Calculated properties

r²SCAN+rVV10 run on fluorinated monoclinic ZrO2(-111) surface at a F coverage of 18.0 nm⁻², ligand transfer F* + BCl3 → Cl* + BFCl2, which hands Cl to a top Zr atom (originally bonded to 5 F and 3 O; already with 2 Cl in place of as many F), cell area 1.33 nm² (remark: the starting surface has a lower form; the surface is metastable, as it has a lower form) finished: Bader charge of the reacting Zr atom at the transition state = 2.62 e, Bader charge of the reacting F atom at the transition state = -0.84 e, Bader charge of the reacting B atom at the transition state = 2.17 e, Bader charge of the reacting Cl atom at the transition state = -0.62 e